a ZrN/Hf0.5Zr0.5O2/ZrN capacitor (polar Pca2_1 (001) film, (110) electrodes, short-circuited) (8 cation planes thick, ordered alloy, rock-salt ZrN strained to fit the film, abrupt single-domain model, polarization counted from cubic fluorite, at the interface that the polarization points toward) was studied in r²SCAN+rVV10 (remark: not checked against measurements; the electrode is strained by up to 6.4%; an electrode reconstructed; the film reconstructed here), where its areal number density of film O to electrode Zr contacts equals 15.1 per nm², its shortest O(film)–Zr(electrode) distance equals 2.13 Å, its interatomic distance averaged over O(film)···Zr(electrode) contacts equals 2.20 Å, its areal number density of film Zr to electrode N contacts equals 7.6 per nm², its shortest Zr(film)–N(electrode) distance equals 2.15 Å and its interatomic distance averaged over Zr(film)···N(electrode) contacts equals 2.25 Å.